[hybrid DFT (HSE06)] RuB in Immm (remark: doubtful: it includes the strain energy of another functional's geometry): energy relative to the P-6m2 structure = 21.14 meV/atom
[DFT (LDA)] Pb3Te4 in R-3m (remark: doubtful: it includes the strain energy of another functional's geometry): formation energy = -0.19 eV per atom
[SCAN+rVV10] Zr6PtIn in Pm-3: formation energy = -0.54 eV per atom
[MACE-MPA-0+D3(BJ) (machine-learned potential)] LiScNiPb in F-43m: formation energy = -0.48 eV per atom
[MS2] TaNbMoNi in F-43m: volume = 15.4 Å³ per atom
[PET-MAD-S 1.6 (machine-learned potential)] wurtzite InAs in P6_3mc: lowest optical phonon at the zone centre (negative if imaginary) = 49.21 cm⁻¹
[RPA@r2SCAN] Na2TeO4 in I4/mmm: formation energy = -1.53 eV per atom; vs measured: Na2TeO4 (phase not stated): formation enthalpy -313 kcal/mol, or -1.94 eV/atom (298 K)
[DFT-PBEsol] MoNiAl in P-6m2: longitudinal speed of sound in a polycrystal = 6.014 km/s, transverse speed of sound in a polycrystal = 2.763 km/s, elastic Debye temperature = 391.0 K
[hybrid DFT (HSE06)] CdPbSnSe2Te in Imm2: volume = 28.4 Å³ per atom
[PET-MAD-S 1.6+D3(BJ) (machine-learned potential)] K2S2O5 in P21/m, -2.25% biaxial strain in the (001) plane, other dimensions held: energy relative to the unstrained cell = 4.429 meV/atom, mean in-plane stress, positive in tension = -1.992 GPa
[Stillinger-Weber (force field)] ordered CdS0.6Se0.2Te0.2 in Imm2 (remark: without LO-TO splitting): highest zone-center phonon = 374 cm⁻¹
[DFT (r2SCAN)] L12 Pt3Al, +0.8% biaxial strain in the (110) plane: density = 17.12 g/cm³, mean distance to the nearest neighbour = 2.732 Å, shortest distance from Al to its first shell of neighbours = 2.732 Å, longest distance from Al to its first shell of neighbours = 2.772 Å, strain normal to the (110) plane = -0.649 %; vs measured: unstrained Pt3Al (phase not stated): density 17.453 g/cm³ (X-ray)
[optB86b-vdW] Ra3CaO4 in Cmmm (remark: doubtful): hole mass (harmonic mean over directions) = 0.888 m_e
[BLYP] SrNi2Ga3 in P6/mmm: volume = 18.2 Å³ per atom
[AM05] AgInSeTe in I2_12_12_1 (remark: doubtful: it includes the strain energy of another functional's geometry): formation energy = -0.30 eV per atom
[DFT-PBEsol] Mn2STe in Pmn21, at 1.5 GPa: magnetic moment = 2.26 μB per atom